Calculated properties

Re₃Ru (space group Imm2), under uniaxial strain of -1.2% in the [001] direction / DFT-r2SCAN / longest distance from Re to its first shell of neighbours: 2.756 Å / mean transverse strain: 0.331 %